Computed values

rev-vdW-DF2//r²SCAN+rVV10 gives tetrakis(dimethylamido)hafnium adsorbed on a full inhibitor layer of octylphosphonic acid (bound by OctPO3H2 → PC8H18O3* + ½ H2; 5.4 per nm²), less one molecule per cell, on bare W(110) (1.48 nm² cell) (remark: not checked against measurements; the reference layer relaxed to a lower form) a molecular adsorption energy (negative if bound) of -0.48 eV.
r²SCAN+rVV10 predicts that trimethylindium adsorbed on a full inhibitor layer of aniline (bound by aniline → C6H6N* + ½ H2; 4.5 per nm²), less one molecule per cell, on bare TiN(100) surface (1.78 nm² of surface per supercell) (remark: not checked against measurements) has a molecular adsorption energy (negative if bound) of -1.02 eV.